Computed values

GeMg₄Si (P4/mmm, No. 123), uniaxial ε_[100] = +3%, ε⊥ = 0 / DFT-PBE / E(ε) − E(0): 6.281 meV per atom / uniaxial stress (tension positive): 2.935 GPa
inverse perovskite Ba₃OPb, -2.4% biaxial strain parallel to (001) / RPBE / E(ε) − E(0): 8.601 meV per atom / ⟨σ∥⟩ (tension positive): -1.728 GPa
monoclinic CoGe (C2/m), -1.6% biaxial strain in the (001) plane / PET-OMat-S (machine-learned potential) / E(ε) − E(0): 6.072 meV per atom / ⟨σ∥⟩ (tension positive): -4.691 GPa
Co6ZnGeC2 (P4/mmm), +1.6% biaxial strain in the (001) plane / PET-OMAD-S (machine-learned potential) / E(ε) − E(0): 7.352 meV per atom / ⟨σ∥⟩ (tension positive): 7.158 GPa